Calculated properties

| crystal | symmetry | theory | remark | ΔE_mix vs. R-3c Ba3W2O9 and R-3c Ba3Mo2O9 [meV atom⁻¹] |
|---|---|---|---|---|
| Ba6Mo3WO18 | R3 | GAM | doubtful: it includes the strain energy of another functional's geometry | -0.752 |